DFT results

InGaP2 (P3m1), superlattice period 1 + 1 | HSE06 | Debye temperature (elastic) 364.4 K
AgNiIn2 (P-6m2) | PBEsol | Debye temperature (elastic) 187.6 K
HfTiCr4 (F-43m), superlattice period 1 + 1 | PET-OMat-S (machine-learned potential) | Debye temperature (elastic) 362.8 K
FeCo4ZnGa2 (P4/mmm) | r2SCAN (remark: doubtful) | Debye temperature (elastic) 444.2 K